DFT results

r2SCAN+rVV10 gives the band of the O-H stretch of hydrogen-bonded OH bonded to Si (the lower in wavenumber of 2 such; one mode per cell) at the reacting site before the step Sn-O-H* + HfCl4 → Sn-O-HfCl3* + HCl (earlier: SnCl4 binds at O-H and loses Cl as HCl, then H2O replaces the grafted group's Cl with OH, releasing HCl (three times)) on α-cristobalite SiO2(101) surface with 4.9 single silanol groups per nm² (1.6 nm² cell) (remark: such values missed their lab check in r2SCAN+rVV10; rough for a hydrogen-bonded group) an anharmonic wavenumber (Morse estimate) of 3108 cm-1.